First-principles data

Q: What does rev-vdW-DF2 give for the reaction RuO(chd)* → Ru(chd)* + O* on Ru(10-15) precovered with 11.8 O per nm² (1.35 nm² cell, chd: 1,3-cyclohexadiene) (remark: the layer rearranges into a higher form than its reference, and a lower one may exist; the search may have missed a lower arrangement of the layer)?
A: The Ru-O bond length in the transition state (breaking bond) is 2.48 Å, the modulus of the imaginary harmonic frequency of the transition structure on a rigid slab is 47 1/cm, the q_Bader(ads) at the TS is -0.23 e and the ZPE correction to Ea,fwd is -0.02 eV.